Formula	Symmetry	Case	Functional	Remark	Result
MoRuNi(001)	#12	d_slab = 12.0 Å	r²SCAN+rVV10	-	density of electronic states g(E) within roughly 0.2 eV on either side of the Fermi level 1.036 states/eV per atom
Li	-	film with its surfaces parallel to the (0001) planes, thickness of about 10 Å, with substitution of the outermost Li by Sc	DFT-PBE	-	density of electronic states g(E) within roughly 0.2 eV on either side of the Fermi level 1.359 states/eV per atom
Ni2InSn(110)	#225	d_slab = 4.5 Å	vdW-DF-C09	doubtful	density of electronic states g(E) within roughly 0.2 eV on either side of the Fermi level 0.543 states/eV per atom
Pd6GeSi2	P-62m	(10-10) surface, 17.0 Å film	DFT-r2SCAN	-	density of electronic states g(E) within roughly 0.2 eV on either side of the Fermi level 0.209 states/eV per atom
NiFe(10-10)	#166	d_slab = 5.0 Å	DFT-PBEsol	-	density of electronic states g(E) within roughly 0.2 eV on either side of the Fermi level 1.090 states/eV per atom; spin polarisation near the Fermi level -68.05 %; maximum site-projected spin moment 2.865 μB
HfTaNbC3	#107	-	DFT-PBEsol	-	density of electronic states g(E) within roughly 0.2 eV on either side of the Fermi level 0.308 states/eV per atom; VRH shear modulus G 217.9 GPa; isotropic Young's modulus in the Voigt–Reuss–Hill (VRH) scheme 527.7 GPa; elastic tensor component C11 573.8 GPa; elastic tensor component C12 215.1 GPa; elastic tensor component C13 119.7 GPa
layered LiMoO2	R-3m	(11-20) surface, 4.1 Å film	DFT-PBEsol	-	density of electronic states g(E) within roughly 0.2 eV on either side of the Fermi level 0.500 states/eV per atom
CoCu3	Pm-3m	-	PW91	-	density of electronic states g(E) within roughly 0.2 eV on either side of the Fermi level 1.005 states/eV per atom; mean Fermi speed 2.302 10⁵ m/s; spin polarisation near the Fermi level -69.30 %; maximum site-projected spin moment 1.323 μB
Na3Pb2	C2/m	(110) surface, 10.1 Å film	DFT-PBE	doubtful	density of electronic states g(E) within roughly 0.2 eV on either side of the Fermi level 0.420 states/eV per atom
CoNiCu(110)	#107	d_slab = 3.5 Å	DFT-r2SCAN	-	density of electronic states g(E) within roughly 0.2 eV on either side of the Fermi level 0.792 states/eV per atom; spin polarisation near the Fermi level -64.09 %; maximum site-projected spin moment 2.035 μB
AuGa(100)	#62	d_slab = 12.4 Å	DFT-PBE	-	density of electronic states g(E) within roughly 0.2 eV on either side of the Fermi level 0.314 states/eV per atom
face-centered cubic Zr(001)	-	d_slab = 9.1 Å	DFT-PBE	-	density of electronic states g(E) within roughly 0.2 eV on either side of the Fermi level 1.972 states/eV per atom
In(001)	#139	d_slab = 9.1 Å	DFT-r2SCAN	doubtful: the k-mesh, or the interpolation on it, may be too coarse	density of electronic states g(E) within roughly 0.2 eV on either side of the Fermi level 0.493 states/eV per atom
gamma-FeSi2(111)	-	d_slab = 6.2 Å	RPBE	-	density of electronic states g(E) within roughly 0.2 eV on either side of the Fermi level 0.784 states/eV per atom; maximum site-projected spin moment 0.000 μB
BaFe2P2(101)	#139	d_slab = 7.2 Å	DFT-PBEsol	doubtful	density of electronic states g(E) within roughly 0.2 eV on either side of the Fermi level 1.250 states/eV per atom
Ag	#166	-	PW91	-	density of electronic states g(E) within roughly 0.2 eV on either side of the Fermi level 0.277 states/eV per atom; mean Fermi speed 13.60 10⁵ m/s
NbZn3	-	film with its surfaces parallel to the (111) planes, thickness of about 9 Å, with substitution of the outermost Zn by Cd	DFT-PBEsol	-	density of electronic states g(E) within roughly 0.2 eV on either side of the Fermi level 0.709 states/eV per atom
RuCo3Ni2	#156	-	DFT-PBEsol	-	density of electronic states g(E) within roughly 0.2 eV on either side of the Fermi level 1.136 states/eV per atom; spin polarisation near the Fermi level -49.22 %; maximum site-projected spin moment 1.730 μB
TiTaSi4(010)	#38	d_slab = 7.1 Å	BLYP	-	density of electronic states g(E) within roughly 0.2 eV on either side of the Fermi level 0.467 states/eV per atom
W2MoSi6	Fmmm	-	DFT-PBE	doubtful	density of electronic states g(E) within roughly 0.2 eV on either side of the Fermi level 0.080 states/eV per atom
Mn3Sn(0001)	#194	d_slab = 6.4 Å	DFT-PBEsol	-	density of electronic states g(E) within roughly 0.2 eV on either side of the Fermi level 1.312 states/eV per atom; spin polarisation near the Fermi level -4.41 %; maximum site-projected spin moment 2.353 μB
MoAlB MAB phase(001)	-	d_slab = 6.2 Å	DFT-r2SCAN	-	density of electronic states g(E) within roughly 0.2 eV on either side of the Fermi level 0.658 states/eV per atom
hcp Cd(0001)	-	d_slab = 10.6 Å	DFT (LDA)	doubtful: the k-mesh, or the interpolation on it, may be too coarse	density of electronic states g(E) within roughly 0.2 eV on either side of the Fermi level 0.220 states/eV per atom
NbSiAs	-	film with its surfaces parallel to the (100) planes, thickness of about 10 Å, with substitution of the outermost As by N	DFT-PBEsol	-	density of electronic states g(E) within roughly 0.2 eV on either side of the Fermi level 0.406 states/eV per atom
CrO2	-	film with its surfaces parallel to the (001) planes, thickness: approx. 7 Å	DFT-PBEsol	-	density of electronic states g(E) within roughly 0.2 eV on either side of the Fermi level 0.167 states/eV per atom; spin polarisation near the Fermi level 82.99 %; maximum site-projected spin moment 2.609 μB
CoCu2(110)	#139	d_slab = 5.2 Å	DFT-PBEsol	-	density of electronic states g(E) within roughly 0.2 eV on either side of the Fermi level 0.970 states/eV per atom; spin polarisation near the Fermi level -68.06 %; maximum site-projected spin moment 1.768 μB
Pd(001)	-	d_slab = 5.8 Å	DFT-PBEsol	-	density of electronic states g(E) within roughly 0.2 eV on either side of the Fermi level 2.236 states/eV per atom
NbC(0001)	#194	d_slab = 8.9 Å	DFT-PBE	-	density of electronic states g(E) within roughly 0.2 eV on either side of the Fermi level 0.415 states/eV per atom
FeB-type HfSi	Pnma	(100) surface, 13.7 Å film	DFT-r2SCAN	-	density of electronic states g(E) within roughly 0.2 eV on either side of the Fermi level 0.436 states/eV per atom
ordered Hf0.5Ti0.5N(110)	#123	d_slab = 10.9 Å	DFT-PBE	-	density of electronic states g(E) within roughly 0.2 eV on either side of the Fermi level 0.400 states/eV per atom
BaAu2(11-20)	#191	d_slab = 4.8 Å	DFT-PBEsol	doubtful	density of electronic states g(E) within roughly 0.2 eV on either side of the Fermi level 0.308 states/eV per atom
NbSn2(010)	#70	d_slab = 4.9 Å	DFT-PBEsol	-	density of electronic states g(E) within roughly 0.2 eV on either side of the Fermi level 0.695 states/eV per atom